compound & space group & system & theory & remark & ballistic conductance [G₀] & ballistic conductance per cross-sectional area [×10¹⁵ S/m²] & ratio to the bulk's ballistic conductance per area & ratio to the bulk's conductivity (at the same constant relaxation time) \\
\hline
Al3Zr & I4/mmm & free-standing 0.79 nm diameter [110] nanowire, D023 structure, 16 atoms per repeat, as Al12Zr4, 300 K, current along the wire & PBEsol + non-self-consistent spin-orbit coupling on rescaled r2SCAN geometries & not checked against measurements; very sensitive to the Fermi level; run without spin, though it may be magnetic & 2.50 & 0.399 & 0.920 & 0.353 \\
Al$_3$Hf & I4/mmm, #139 & free-standing [100] nanowire (d = 1.05 nm), D0₂₂ structure, 20 atoms per repeat, Al$_{15}$Hf$_5$, 300 K, current along the wire axis & r2SCAN & not checked against measurements; partly reconstructed from the ideal cut & 7.03 & 0.628 & 1.21 & 0.804 \\